| crystal | functional | remark | result |
|---|---|---|---|
| Si(110)–Zr₂Si interface, with interfacial Ag | r2SCAN with HSE06 band edges | this method failed its lab check | n-type barrier height 0.44 eV; p-type barrier height 0.67 eV |
| Ti₀.₉Al₀.₁O₁.₉₅/Ga₂AsSb heterojunction | r2SCAN with hybrid band edges | a learned potential made the glass; this method failed its lab check | CBO (Ti₀.₉Al₀.₁O₁.₉₅ relative to Ga₂AsSb) 1.006 eV; VBO (Ga₂AsSb relative to Ti₀.₉Al₀.₁O₁.₉₅) 3.342 eV |
| Zr₀.₇Ta₀.₃O₂.₁₅/SiGe₃ heterojunction | r2SCAN with hybrid band edges | a learned potential made the glass; this method failed its lab check | CBO (Zr₀.₇Ta₀.₃O₂.₁₅ relative to SiGe₃) 1.738 eV; VBO (SiGe₃ relative to Zr₀.₇Ta₀.₃O₂.₁₅) 3.062 eV |
| cubic InAs(110) with an orthorhombic PtGe₂(101) overlayer | r2SCAN+rVV10 with HSE06 band edges | this method failed a lab check: a barrier's change between two metals on one substrate | n-type barrier height -0.13 eV; p-type barrier height 0.42 eV |